{"compound": "bare Ru(10-10)", "system": "reaction Ru(EtCp)2 → C14H17Ru* + H* (by C-H scission; Ru(EtCp)2 = bis(ethylcyclopentadienyl)ruthenium) at a full inhibitor layer of aniline (bound by aniline → C6H6N* + ½ H2; 3.3 per nm²), 0.92 nm² cell, gas at 10 Pa", "method": "transition-state theory on rev-vdW-DF2//r²SCAN+rVV10", "remark": "not checked against measurements; its electronic state is in doubt; r2SCAN+rVV10's magnetism here may be an artefact; the inhibitors move aside, over an unknown barrier; with estimated vibrations", "log10(k_−1/s⁻¹) for the reverse step at 250 °C": 9.5, "log10 of the reactive sticking coefficient at 250 °C": -15.5}
{"compound": "a-HfO2 with an OH site density of 6.7 sites/nm²", "system": "reaction [C6H5FN]* + HfCl4 → Cl* + [C6H5FN]HfCl3 at a full inhibitor layer of FC6H4NH2 (bound by FC6H4NH2 + OH* → C6H5NF* + H2O; 3.3 per nm²), 1.19 nm² periodic slab model", "method": "optB88-vdW//r²SCAN+rVV10", "remark": "not checked against measurements; from a constrained structure, not a true saddle; one patch of a glass that a learned potential made; the constraint may raise the top", "transition-state energy referenced to the reactants at infinite separation [eV]": -0.22, "activation barrier relative to the adsorbed state [eV]": 0.61}
{"compound": "W(110) (clean surface)", "system": "MoOF4 adsorbed on a full inhibitor layer of bis(dimethylamino)dimethylsilane (bound by SiMe2(NMe2)2 → SiC4H12N* + C2H6N*; 1.3 per nm²), 1.48 nm² periodic slab model", "method": "transition-state theory on rev-vdW-DF2//r²SCAN+rVV10", "remark": "not checked against measurements; with estimated vibrations", "common logarithm of k_des in s⁻¹ for the molecularly adsorbed species leaving intact at 400 °C": 9.7, "common logarithm of k_des in s⁻¹ for the molecularly adsorbed species leaving intact at 550 °C": 11.3}
{"compound": "clean (100)-oriented TiN surface", "system": "reaction Mo(CO)6 → Mo(CO)5* + CO* at a full inhibitor layer of acetic acid (bound by AcOH → C2H3O2* + ½ H2; 5.6 per nm²), A = 1.78 nm², P = 10 Pa", "method": "transition-state theory on rev-vdW-DF2//r²SCAN+rVV10", "remark": "not checked against measurements; a by-product's leaving isn't counted; the product can fall back, so it assumes a further step that takes 1 s; with estimated vibrations", "lg(r_net / s⁻¹) per site, competing pathways excluded, T = 150 °C": -28.8, "lg(r_net / s⁻¹) per site, competing pathways excluded, T = 250 °C": -26.3, "lg(r_net / s⁻¹) per site, competing pathways excluded, T = 350 °C": -24.6}
{"compound": "amorphous Al2O3 with 7.2 OH per nm²", "system": "reaction [C6H5N]H* + InCp → [C6H5N]In* + CpH (InCp = (cyclopentadienyl)indium) at a full inhibitor layer of aniline (bound by aniline + OH* → C6H6N* + H2O; 4.5 per nm²), less one molecule per cell,, 1.11 nm² cell, gas at 10 Pa", "method": "transition-state theory on HSE06-D3(BJ)//r²SCAN+rVV10", "remark": "not checked against measurements; one patch of a glass that a learned potential made; the slab has a lower form; with estimated vibrations", "common logarithm of the forward reaction rate coefficient (per second, from the adsorbed state) at 250 °C": -0.8}
{"compound": "model SiOCH: methylated a-SiO2, 2.8 Si-CH3 nm⁻², 1.4 OH nm⁻²", "system": "bis(N,N'-diisopropylacetamidinato)manganese adsorbed, A = 1.45 nm², P = 10 Pa", "method": "transition-state theory on r²SCAN+rVV10", "remark": "not checked against measurements; one patch of a glass that a learned potential made; the slab may have a lower form", "log10(equilibrium coverage) of the molecularly adsorbed species at 250 °C, as a fraction of sites and with reactions neglected": -6.3}
{"compound": "bare Cu(111)", "system": "reaction [C6H5N]H* + Al(iBu)3 → [C6H5N]Al(iBu)2* + isobutane (Al(iBu)3 = triisobutylaluminium) at a full inhibitor layer of aniline (bound by aniline → C6H6N* + ½ H2; 5.4 per nm²), less one molecule per cell,, 1.48 nm² cell", "method": "rev-vdW-DF2//r²SCAN+rVV10", "remark": "not checked against measurements; a lower path may exist; from a constrained structure, not a true saddle", "transition-state energy referenced to the reactants at infinite separation [eV]": 2.84, "activation barrier relative to the adsorbed state [eV]": 3.47}
{"compound": "disordered RuO2 layer on Ru(0001), with 3.8 OH per nm² (a model of ruthenium's native oxide), carrying the product of MoCl5 → MoCl4* + Cl*", "system": "H2 adsorbed, A = 1.57 nm², P = 10 Pa", "method": "transition-state theory on rev-vdW-DF2//r²SCAN+rVV10", "remark": "not checked against measurements; a structure isn't fully relaxed; its electronic state is in doubt; one patch of a glass that a learned potential made; the precursor's own reaction is doubtful", "log10(equilibrium coverage) of the molecularly adsorbed species at 250 °C, as a fraction of sites and with reactions neglected": -7.7}
{"compound": "θ-TaN(0001) with every next-layer N site taken by NH", "system": "reaction Mo(CO)6 → Mo(CO)5* + CO, A = 0.89 nm², P = 10 Pa", "method": "transition-state theory on r²SCAN+rVV10", "remark": "this method missed its lab check on sticking probabilities; a structure isn't fully relaxed", "Arrhenius parameter E_a for the rate constant from the adsorbed state at 250 °C [eV]": 1.36, "log10 of the first-order pre-exponential factor for reaction of the adsorbed species in s⁻¹ at 250 °C": 13.9, "common logarithm of the forward reaction rate coefficient (per second, from the adsorbed state) at 250 °C": 0.8, "log10 of the reactive sticking coefficient at 250 °C": -12.3}